Calculated properties

delafossite copper(I) gallium oxide (space group R-3m) by r²SCAN shifted to the HSE06 gap -> refractive index in the long-wavelength limit 2.13, ε∞ 4.55, real refractive index (589 nm) 2.21, long-wavelength Δn 0.223, refractive-index anisotropy at 589 nm 0.274, direct absorption edge (α = 1 μm⁻¹) 4.45 eV
monoclinic C₉H₁₃ClN₂O₆ (space group P2₁) by r²SCAN+rVV10 shifted to the HSE06 gap -> refractive index in the long-wavelength limit 1.71, ε∞ 2.93, real refractive index (589 nm) 1.76, long-wavelength Δn 0.211, refractive-index anisotropy at 589 nm 0.266, Abbe number Vd 18
tetragonal AgKPo (space group P4/nmm) by r²SCAN+rVV10 shifted to the HSE06 gap -> refractive index in the long-wavelength limit 2.81, ε∞ 7.87, real refractive index (589 nm) 3.01, long-wavelength Δn 0.138, refractive-index anisotropy at 589 nm 0.022, direct absorption edge (α = 1 μm⁻¹) 0.84 eV
trigonal PbBAsO₅ (space group P3₁) by r²SCAN shifted to the HSE06 gap + spin-orbit coupling -> refractive index in the long-wavelength limit 1.92, ε∞ 3.69, real refractive index (589 nm) 1.96, long-wavelength Δn 0.038, refractive-index anisotropy at 589 nm 0.040, Abbe number Vd 33